Simulation summary

With rev-vdW-DF2//r²SCAN+rVV10, we obtain for triethylaluminium adsorbed on a full inhibitor layer of aniline (bound by aniline → C6H6N* + ½ H2; 2.0 per nm²), less one molecule per cell, on clean W(110) (1.48 nm² surface unit cell) (remark: not checked against measurements) an adsorption energy of the intact molecule, negative when bound of -2.17 eV.
Calculations on tetrakis(dimethylamido)hafnium adsorbed on a full inhibitor layer of pivalic acid (bound by tBuCOOH + OH* → C5H9O2* + H2O; 3.3 per nm²) on a-HfO₂ with a surface OH coverage of 6.7 per nm² (1.19 nm² surface unit cell) with rev-vdW-DF2//r²SCAN+rVV10 (remark: not checked against measurements; one patch of a glass that a learned potential made) yield an adsorption energy of the intact molecule, negative when bound of -0.55 eV.
With rev-vdW-DF2//r²SCAN+rVV10, we obtain for MoCl5 adsorbed on a full inhibitor layer of aniline (bound by aniline → C6H6N* + ½ H2; 2.6 per nm²), less one molecule per cell, on bare Mo(110) (1.54 nm² cell) (remark: not checked against measurements) an adsorption energy of the intact molecule, negative when bound of -5.90 eV.
With optB88-vdW//r²SCAN+rVV10, we obtain for bis(ethylcyclopentadienyl)ruthenium adsorbed on a full inhibitor layer of CF3COOH (bound by CF3COOH → C2O2F3* + ½ H2; 6.3 per nm²) on clean Ru(0001) (1.57 nm² surface unit cell) (remark: not checked against measurements) an adsorption energy of the intact molecule, negative when bound of -1.08 eV.
With r²SCAN+rVV10, we obtain for tricarbonyl(trimethylenemethane)ruthenium adsorbed on a full inhibitor layer of butanethiol (bound by BuSH → C4H9S* + ½ H2; 6.1 per nm²) on clean Cu(111) (1.48 nm² surface unit cell) (remark: not checked against measurements) an adsorption energy of the intact molecule, negative when bound of -0.31 eV.
With r²SCAN+rVV10, we obtain for RuO4 adsorbed on a full inhibitor layer of 1,3-dimethylimidazol-2-ylidene (bound by IMe → C5H7N2* + ½ H2; 3.4 per nm²), less one molecule per cell, on bare TiN(100) surface (1.78 nm² surface unit cell) (remark: not checked against measurements; its electronic state is in doubt) an adsorption energy of the intact molecule, negative when bound of -7.40 eV.
With HSE06-D3(BJ)//r²SCAN+rVV10, we obtain for tetrakis(ethylmethylamido)hafnium adsorbed on a full inhibitor layer of trimethoxy(propyl)silane (bound by Si(nPr)(OMe)3 + H* → SiC5H13O2* + CH4O; 2.8 per nm²), less one molecule per cell, on a-SiO₂ with a surface OH coverage of 4.1 per nm² (1.45 nm² surface unit cell) (remark: not checked against measurements; crowded by its periodic images; one patch of a glass that a learned potential made; the slab has a lower form) an adsorption energy of the intact molecule, negative when bound of -1.16 eV.
Calculations on HfCl4 adsorbed on a full inhibitor layer of ethanol (bound by EtOH + OH* → C2H5O* + H2O; 4.7 per nm²) on a-Ta₂O₅ with a surface OH coverage of 4.7 per nm² (1.27 nm² surface unit cell) with r²SCAN+rVV10 (remark: not checked against measurements; one patch of a glass that a learned potential made; the slab has a lower form) yield an adsorption energy of the intact molecule, negative when bound of -0.44 eV.
Calculations on MoO2Cl2 adsorbed on a full inhibitor layer of ethanol (bound by EtOH → C2H5O* + ½ H2; 4.2 per nm²), less one molecule per cell, on clean Pt(111) (1.67 nm² surface unit cell) with optB88-vdW//r²SCAN+rVV10 (remark: not checked against measurements) yield an adsorption energy of the intact molecule, negative when bound of -0.97 eV.
With r²SCAN+rVV10, we obtain for MoCl5 adsorbed on a full inhibitor layer of butanal (bound by butanal → C4H7O* + H*; 3.8 per nm²) on bare C54-TiSi2(001) (1.57 nm² cell) (remark: not checked against measurements; includes a rearrangement of the surface; the inhibitors move aside, over an unknown barrier; the slab has a lower form) an adsorption energy of the intact molecule, negative when bound of -2.81 eV.
Calculations on (2,4-dimethylpentadienyl)(ethylcyclopentadienyl)ruthenium adsorbed on a-TiO₂ with a surface OH coverage of 4.1 per nm² (1.46 nm² surface unit cell) with rev-vdW-DF2//r²SCAN+rVV10 (remark: not checked against measurements; one patch of a glass that a learned potential made) yield an adsorption energy of the intact molecule, negative when bound of -1.27 eV.
Calculations on methoxo(methyl)bis(methylcyclopentadienyl)hafnium adsorbed on a full inhibitor layer of acetic acid (bound by AcOH + NH2* → C2H3O2* + NH3; 4.3 per nm²) on NH₂/NH-terminated amorphous Si₃N₄ (4.3 NH₂/nm², 4.3 NH/nm²) (1.16 nm² surface unit cell) with rev-vdW-DF2//r²SCAN+rVV10 (remark: not checked against measurements; one patch of a glass that a learned potential made; the slab has a lower form) yield an adsorption energy of the intact molecule, negative when bound of -0.74 eV.
With optB88-vdW//r²SCAN+rVV10, we obtain for methoxo(methyl)bis(methylcyclopentadienyl)hafnium adsorbed on Si(100)-(2×1), with one H on each dimer atom (1.18 nm² cell) (remark: not checked against measurements) an adsorption energy of the intact molecule, negative when bound of -0.91 eV.
Calculations on MoO2Cl2 adsorbed on a full inhibitor layer of pyrrole (bound by pyrrole + OH* → C4H4N* + H2O; 2.7 per nm²) on a-Al₂O₃ with a surface OH coverage of 7.2 per nm² (1.11 nm² surface unit cell) with HSE06-D3(BJ)//r²SCAN+rVV10 (remark: not checked against measurements; one patch of a glass that a learned potential made; the slab has a lower form) yield an adsorption energy of the intact molecule, negative when bound of -1.04 eV.
With rev-vdW-DF2//r²SCAN+rVV10, we obtain for (1-ethyl-1,4-cyclohexadiene)(ethylbenzene)ruthenium adsorbed on amorphous WO₃ with 4.1 OH/nm² (model of the native oxide on W) (1.46 nm² surface unit cell) (remark: not checked against measurements; an electron probably moves on adsorption; crowded by its periodic images; may be too low, as electrons probably enter the slab's coarsely sampled conduction band; one patch of a glass that a learned potential made; the adsorbed molecule is an ion) an adsorption energy of the intact molecule, negative when bound of -1.03 eV.
With optB88-vdW//r²SCAN+rVV10, we obtain for MoOCl4 adsorbed on clean Co(0001) (0.84 nm² surface unit cell) (remark: not checked against measurements; the adsorbed molecule has a nearly broken bond) an adsorption energy of the intact molecule, negative when bound of -3.43 eV.